First-principles data

CuInSeS in I2_12_12_1; r2SCAN; average electron effective mass 0.07 m_0
Fr2PtF6 in P-3m1; r2SCAN; average electron effective mass 6.80 m_0